Simulation summary

We ran HSE on GaIrS (Pmn2₁) and found that its computed band gap Eg is 1.26 eV.
We ran HSE on Ba₅SrS₆ (C2/m) and found that its computed band gap Eg is 3.15 eV.
When Rh5Be7 (Immm) is calculated with r²SCAN, the computed band gap Eg is 0.00 eV.
When La4N3 (R-3m) is calculated with HSE, the computed band gap Eg is 0.00 eV.
When Li₃Nd₂YSe₆ (C2/m) is calculated with r²SCAN (remark: 4f levels left out), the computed band gap Eg is 1.82 eV.
We ran r2SCAN+rVV10 on CeSiI (P3̄m1) and found that its computed band gap Eg is 0.00 eV.
We ran r²SCAN on FeNb2Se4 (C2/m) and found that its computed band gap Eg is 0.00 eV.
When CaSbO2I (P21/m) is calculated with HSE, the computed band gap Eg is 3.55 eV.